We ran r²SCAN on Y2AlGaO6 [R-3] (remark: doubtful: it includes the strain energy of another functional's geometry) and found that its energy of mixing from YAlO3 and YGaO3 in the R-3c structure is 2.973 meV/atom.